Calculated properties

At the transition-state theory on optB88-vdW//r2SCAN+rVV10 level, the reaction O-H* + MoOF4 → O-MoOF3* + HF at a full inhibitor layer of aniline (bound by aniline + OH* → C6H6N* + H2O; 4.5 per nm²), less one molecule per cell, on amorphous Al₂O₃ surface bearing 7.2 OH groups per nm² (1.11 nm² supercell, gas pressure 10 Pa) (remark: not checked against measurements; a higher saddle may lie on the way; one patch of a glass that a learned potential made; the slab has a lower form; with estimated vibrations) shows a lg(k/s⁻¹) for the reaction starting from the adsorbed state, 400 °C of 1.8.